Simulation summary

r²SCAN+rVV10 gives trigonal I1 Te2 Y3 [P-3m1, #164] a density of 6.06 g/cm³, a cohesive energy of 4.46 eV/atom and a states at Fermi level of 0.785 per eV per atom.